monoclinic Sr2Cu2ThSe5 [C2/m]
functional: r2SCAN+rVV10
E above hull: 7 meV atom⁻¹
atomization energy per atom: 4.82 eV/atom
crystallographic density Dx: 6.26 g/cm3
formation enthalpy with spin-orbit coupling: -1.615 eV/atom

TlAgCu2F8 [I422]
functional: r2SCAN meta-GGA
E above hull: 1 meV atom⁻¹
atomization energy per atom: 3.44 eV/atom
crystallographic density Dx: 6.41 g/cm3
formation enthalpy with spin-orbit coupling: -1.776 eV/atom